{"compound": "solid La(C11H21Si2)3 (C11H21Si2 has SMILES C[Si](C)(C)c1cc[c-]([Si](C)(C)C)c1)", "system": "molecular crystal, sp. gr. P21/c, Z(primitive) = 4, assumed isotypic with the Y analogue", "method": "r2SCAN+rVV10//rev-vdW-DF2", "remark": "the same calculation in rev-vdW-DF2 missed its lab check on differences between like compounds", "sublimation energy excluding zero-point and thermal contributions [kJ mol⁻¹]": 173.8, "subl. enthalpy (298 K, ΔE_static − 2RT approximation) [kJ mol⁻¹]": 168.9}
{"compound": "solid La(C17H29)2(BH4) (C17H29 has SMILES CC(C)(C)c1cc(C(C)(C)C)[c-](C(C)(C)C)c1)", "system": "molecular crystal, sp. gr. C2/c, Z(primitive) = 2, assumed isotypic with the Dy analogue", "method": "PBE0-D4//rev-vdW-DF2", "remark": "the same calculation in rev-vdW-DF2 missed its lab check on differences between like compounds; the molecule's bonding changes as it leaves the crystal", "sublimation energy excluding zero-point and thermal contributions [kJ mol⁻¹]": 120.9, "subl. enthalpy (298 K, ΔE_static − 2RT approximation) [kJ mol⁻¹]": 116.0, "static sublimation energy (D4 dispersion term only) [kJ mol⁻¹]": 157.4}
{"compound": "solid Fe(C5H4Cl)(C5H5) (C5H4Cl has SMILES Clc1cc[cH-]c1)", "system": "molecular crystal in P21/c with Z = 8 in the primitive cell, ordered approximant of a disordered structure", "method": "r2SCAN-D4//rev-vdW-DF2", "remark": "the same calculation in rev-vdW-DF2 missed its lab check on differences between like compounds", "sublimation energy excluding zero-point and thermal contributions [kJ mol⁻¹]": 77.0, "subl. enthalpy (298 K, ΔE_static − 2RT approximation) [kJ mol⁻¹]": 72.0, "static sublimation energy (D4 dispersion term only) [kJ mol⁻¹]": 48.7}
{"compound": "the sublimation 1/2 Mn2(C9H20N3)2(hmds)2(s) → MnC15H38N4Si2(g) (C9H20N3 has SMILES CCN(CC)C(=[N-])N(CC)CC)", "system": "molecular crystal, space group P-1, 2 formula units per primitive cell", "method": "rev-vdW-DF2", "remark": "this method missed its lab check on differences between like compounds; the crystal's bond lengths may be wrong, to judge by measurements; this functional's sublimation energies depend on the pseudopotentials", "sublimation energy excluding zero-point and thermal contributions [kJ mol⁻¹]": 221.0, "subl. enthalpy (298 K, ΔE_static − 2RT approximation) [kJ mol⁻¹]": 216.0}